Calculated properties

Calculations on orthorhombic Y3NS2 [Immm] with r2SCAN meta-GGA yield an intensity reflection coefficient at 450 nm of 10 %, an intensity reflection coefficient at 550 nm of 33 %, an intensity reflection coefficient at 633 nm of 56 % and an intensity reflection coefficient at 650 nm of 60 %. With r2SCAN+rVV10, we obtain for hexagonal ordered MoTe1.5Se0.5 [P-6m2] a minimum Mo–Se interatomic distance of 2.57 Å and a minimum Mo–Te interatomic distance of 2.71 Å. With r2SCAN+rVV10, we obtain for monoclinic C11H8N4 [P2_1/m] a calculated energy gap of 1.14 eV. With r2SCAN meta-GGA, we obtain for Sn-119 Moessbauer spectrometry of tetragonal Mg2PdSn2 [I4_1/amd] a tin isomer shift referenced to SnO2 or CaSnO3 of 1.95 mm/s, an electric quadrupole splitting at the tin nucleus of -1.44 mm/s, a Sn-site Vzz of 17.1 ×10²¹ V/m² and a quadrupole asymmetry parameter for tin of 0.33. Calculations on tetragonal Fe5RhIr2 [I4/mmm] with r2SCAN meta-GGA yield a magnetic moment per atom of 2.32 μB/atom. Calculations on triclinic Tl2GaTiCl6 [P-1] with r2SCAN+U+rVV10 yield a Tl-site Vzz of 3.50 ×10²¹ V/m², a quadrupole asymmetry parameter for thallium of 0.11, a Ga-site Vzz of 1.32 ×10²¹ V/m², a quadrupole asymmetry parameter for gallium of 0.12, a Ga quadrupolar coupling constant CQ (absolute value) of 5.44 MHz and a max. NQR freq. (Ga) of 2.73 MHz. Calculations on trigonal CaInPuCl6 [P-31c] with r2SCAN+U yield a n(Cl 3p) per atom summed over filled states of 5.5 and a chlorine 3p band centre (filled states only, valence band top at zero) of -2.77 eV. Calculations on TiTaW6 [P4/mmm] with r2SCAN meta-GGA yield a mean Bader charge on titanium atoms of 1.24 e, a mean Bader charge on tantalum atoms of 0.76 e and a mean Bader charge on tungsten atoms of -0.33 e. With r2SCAN meta-GGA, we obtain for orthorhombic cesium pentafluorotellurate(IV) [Pnma] a 44 component of the elastic stiffness tensor in Voigt notation of 7.5 GPa, a 55 component of the elastic stiffness tensor in Voigt notation of 5.7 GPa and a 66 component of the elastic stiffness tensor in Voigt notation of 11.1 GPa. Calculations on orthorhombic BaSrAl4O8 [Imm2] with HSE06 hybrid DFT yield a calculated Eg^dir of 6.43 eV and a calculated band gap including spin-orbit coupling of 6.13 eV. Calculations on monoclinic TbNi2B2 [C2/c] with r2SCAN meta-GGA yield an ε2^inter(0.5 eV) of 60, an ε2^inter(0.75 eV) of 39, an ε2^inter(1 eV) of 31, an ε2^inter(1.25 eV) of 24, an ε2^inter(1.5 eV) of 22 and an ε2^inter(2 eV) of 15. With r2SCAN meta-GGA, we obtain for cubic Ti3RhAl2N [Fd-3m] an ε2^inter(3 eV) of 12 and an ε2^inter(5 eV) of 10. Calculations on rhombohedral Y2Mg2Zn15 [R-3m] with r2SCAN meta-GGA yield a Zn–Zn nearest-neighbor distance of 2.54 Å, a minimum Mg–Zn interatomic distance of 2.72 Å and a minimum Y–Zn interatomic distance of 3.13 Å. With r2SCAN meta-GGA, we obtain for orthorhombic HfTa5Nb6 [Immm] a n(Hf 5d) per atom summed over filled states of 3.0, a mean energy of the filled hafnium 5d states measured from the Fermi level of -1.62 eV, a n(Ta 5d) per atom summed over filled states of 4.0, a mean energy of the filled tantalum 5d states measured from the Fermi level of -1.62 eV, a n(Nb 4d) per atom summed over filled states of 4.3 and a mean energy of the filled niobium 4d states measured from the Fermi level of -1.67 eV. Calculations on monoclinic Zr2CuGe [P2_1/m] with r2SCAN meta-GGA yield a Cu-site Vzz of -1.19 ×10²¹ V/m², a quadrupole asymmetry parameter for copper of 0.89, a Cu quadrupolar coupling constant CQ (absolute value) of 6.35 MHz, a max. NQR freq. (Cu) of 3.56 MHz, a Ge-site Vzz of -0.87 ×10²¹ V/m² and a quadrupole asymmetry parameter for germanium of 0.49. Calculations on YNi5P2 [Immm] with r2SCAN meta-GGA yield an Y-site Vzz of 2.59 ×10²¹ V/m², a quadrupole asymmetry parameter for yttrium of 0.58, a P-site Vzz of 2.18 ×10²¹ V/m² and a quadrupole asymmetry parameter for phosphorus of 0.47.